DFT results

At the HSE03 level, an ultrathin sheet of PbMn<sub>2</sub>Br<sub>6</sub> shows an ionisation energy of 7.32 eV.